La3YCo2In2 (Cm)
functional: vdW-DF2
remark: doubtful: it includes the strain energy of another functional's geometry
mixing enthalpy with respect to Cmcm La₂CoIn and Cmcm Y₂CoIn: 14.55 meV per atom